First-principles data

RPBE gives Ti substituting for Al at the Σ3 (112)[1-10] symmetric tilt grain boundary in CsCl-type RuAl (one solute atom per 0.87 nm²) (remark: not checked against measurements) a free-surface minus interface segregation energy per solute atom (Rice-Wang, negative = embrittling), with the most stable site on either fracture surface of 0.06 eV.